| Compound | Symmetry | Case | Theory | Result |
|---|---|---|---|---|
| Ti4AlSiN2 | P-6m2 | - | HSE06 | density of electronic states g(E) within roughly 0.2 eV on either side of the Fermi level 0.355 states/eV per atom |
| cubic AuInPtY | F-43m | lithium substitutional on gold (Li_{Au}), 1 of 8 replaced | r²SCAN | lattice parameter along the a axis 6.854 Å; average distance from the dopant site to its 8 nearest neighbors 2.982 Å; per-atom volume change ΔV/V_0 -0.244 % |
| rhombohedral Ag3As2FrRb2 | R-3m | - | rVV10 | theoretical width of the largest electronic gap close to E_F 1.169 eV; theoretical gap between the highest occupied and lowest unoccupied levels 1.169 eV |
| orthorhombic GeO | Imm2 | nanosheet, layer number N = 1 | HSE06 | VBM depth below vacuum 6.45 eV |
| hexagonal ScZn2 | P63/mmc | neutral scandium-site vacancy (V_{Sc}), 36-atom supercell, Zn-rich conditions | r²SCAN | defect formation enthalpy ΔH_f 0.51 eV |
| monoclinic CuSScSe | C2/m | (001) surface, 11.7 Å thick layer | r²SCAN | specific surface energy 0.31 J/m² |
| SnSi3 | P3m1 | - | r²SCAN | density of electronic states g(E) within roughly 0.4 eV on either side of the Fermi level 0.096 states/eV per atom |
| Ba2LaNbO6 | P21/c | neutral Nb-on-La antisite, 40-atom cell, from the pure elements | PBEsol | defect formation enthalpy ΔH_f 2.80 eV |